| compound | space group | system | theory | result |
|---|---|---|---|---|
| CmSI | No. 14 | - | r2SCAN+rVV10 | bulk modulus 48 GPa |
| In2Sb2Te3 | No. 166 | (10-11) facet | r2SCAN+rVV10 | work function 5.18 eV |